Calculated properties

- 6H-Ba3FeIr2O9: r2SCAN+U d ln μ/d ln V of the magnetic moment μ 0.03, K 137 GPa